{"compound": "amorphous Ga-Zn-O with Ga:Zn = 1:2", "system": "O atom (bonded to 1 Ga and 3 Zn; 2.75 Å from the defect) at an O vacancy (charge +2; the missing O was bonded to 4 Zn; nearest metals Zn at 2.4 Å, Zn at 2.5 Å, Zn at 2.7 Å, Zn at 2.8 Å and Zn at 3.2 Å)", "method": "r2SCAN", "remark": "such values missed their lab check; a learned potential made the glass", "¹⁷O quadrupole coupling C_Q (eQV_zz/h) [MHz]": 2.45, "electric field gradient asymmetry parameter": 0.77}
{"compound": "a-In–Ga–Zn–O with cation ratio In:Ga:Zn = 2:3:1", "system": "O atom (bonded to 1 In and 2 Ga; 3.70 Å from the defect) at interstitial H (charge -1; as a hydroxyl; nearest metals Ga at 2.3 Å, Ga at 2.4 Å, In at 2.7 Å, In at 2.8 Å and In at 3.0 Å)", "method": "r2SCAN", "remark": "such values missed their lab check; a learned potential made the glass; metals trap two of the electrons, and in HSE06 such forms are almost never as stable as charge +1; includes a lasting rearrangement of the glass", "¹⁷O quadrupole coupling C_Q (eQV_zz/h) [MHz]": 4.36, "electric field gradient asymmetry parameter": 0.51}